Simulation summary

Compound  Symmetry  Method  Remark  Excess enthalpy over a mechanical mixture of Fm-3m SnSe and Fm-3m SnS [meV/atom]
cubic ordered SnSe0.75S0.25  Pm-3m, no. 221  HSE06  doubtful: it includes the strain energy of another functional's geometry  10.42